DFT results

Within HSE12s, a Fe2LaSi(11-20) slab (No. 160) (5.9 Å thin film) (remark: doubtful) is found to have a work function of 3.57 eV.